We ran DFT (r2SCAN) on an O atom (bonded to 3 In and 1 Zn; 3.26 Å from the defect) at an O vacancy with one H 2.8 Å away (charge -1; as H on metal; the missing O was bonded to 3 In; the metals nearest to the vacant site are In at 1.6 Å, In at 1.8 Å, In at 2.3 Å, In at 3.2 Å and Ga at 3.6 Å) in amorphous In-Ga-Zn oxide (In:Ga:Zn = 3:1:1) (remark: such values missed their lab check; a learned potential made the glass; it may ionize in a larger cell; metals trap two of the electrons, and in HSE06 such forms are almost never as stable as charge +1) and found that its ¹⁷O QCC (C_Q) is 2.39 MHz and its η (EFG) is 0.14.